Calculated properties

* Sn2SiGeO8 in #44: MACE-MPA-0+D3(BJ) (machine-learned potential) alloy formation enthalpy from the I41md parent compounds SnGeO4 and SnSiO4 1.691 meV atom⁻¹
* Sn4Si3GeO16 in #25: MACE-MPA-0+D3(BJ) (machine-learned potential) (remark: doubtful: the cell and its end members may not have kept one structure) alloy formation enthalpy from the I41md parent compounds SnGeO4 and SnSiO4 3.330 meV atom⁻¹